Calculated properties

[DFT-PBEsol] monoclinic NiPd2CoFeMn3 in C2/m, #12: density = 8.832 g/cm³, mean distance to the nearest neighbour = 2.554 Å, lattice constant a = 6.005 Å, lattice constant b = 8.322 Å, lattice constant c = 5.108 Å, β of the conventional cell = 125.7 °
[DFT (r2SCAN)] trigonal Al3FeLa3Si2 in P31m, #157: lattice constant a = 7.145 Å, lattice constant c = 4.409 Å
[hybrid DFT (HSE06)] triclinic ZrHf3O in P1, #1: density of states within about 0.4 eV of the Fermi level = 0.421 states/eV per atom
[DFT-PBEsol] monoclinic RuNiLa2O6 in P21/c, #14: density of states within about 0.4 eV of the Fermi level = 0.430 states/eV per atom, spin polarisation near the Fermi level = -61.91 %, largest spin moment on one atom = 1.492 μB
[SevenNet-0 (machine-learned potential)] trigonal Pb6S5Se in P-3m1, #164, N substitutional on S (NS) (site 2 of 3), 1 in 15: substitution energy = 3.09 eV
[hybrid DFT (HSE06)] SrMgSe2 in R-3m, (11-20) surface, 10.3 Å film: calculated band gap = 2.34 eV
[HSE03] rhombohedral MoZr2HfC4 in R3m, #160, W substitutional on Mo (WMo), 1 in 4 (remark: doubtful: the cells may differ in a second way, such as a distortion that only some of them made, so their differences needn't come from the stated change): density of states within about 0.4 eV of the Fermi level = 0.187 states/eV per atom
[DFT-PBEsol] hexagonal MoW2TaN4 in P-6m2, #187, (11-20) surface, 5.7 Å film: work function = 4.10 eV
[vdW-DF-cx] monoclinic Cr5W in C2/m, #12, (100) surface, 8.6 Å film (remark: doubtful: it includes the strain energy of another functional's geometry): surface energy = 3.85 J/m2
[DFT (r2SCAN)] monoclinic MoTa2 in C2/m, #12: formation energy = -0.14 eV/atom
[r2SCAN+SOC] orthorhombic RuMo2Nb3 in Cmmm, #65, (010) surface, 6.7 Å film (remark: doubtful: it includes the strain energy of another functional's geometry): surface energy = 2.73 J/m2
[DFT-PBEsol] orthorhombic PdNaKS2 in Cmc21, #36, (010) surface, 5.5 Å film: electron affinity = 1.97 eV